DFT results

crystal, symmetry, case, functional, remark, "classical thermal barrier for electron capture from the 1D configuration-coordinate model, starting charge state +2 [eV]"
monoclinic HfO2, P21/c, "C on O's site, on the O site with 3 Hf neighbours at a mean 2.08 Å, net spin 0 μB at charge +2 and 1 μB at charge +1, in a metastable form at charge +2", DD-r2SCAN, "one charge is never the lowest (negative U); the spin is unsure; a lower electronic state was found; from an extrapolated curve; such barriers missed their lab check, and real ones can be far lower", 1.17